Computed values

formula & space group & functional & mean Fermi velocity [10⁵ m/s] \\
\hline
VHg & P2$_{1}$/m & HSE06 & 6.225 \\